TaS2H (R3m, no. 160), iodine at the sulfur position (IS) (site 1 of 2), substitution level 1/14; r2SCAN+D3(BJ); lattice constant a 3.334 Å; lattice constant c 19.52 Å; mean distance from the doped site to its 6 nearest neighbours 2.852 Å; change in volume per atom 4.326 %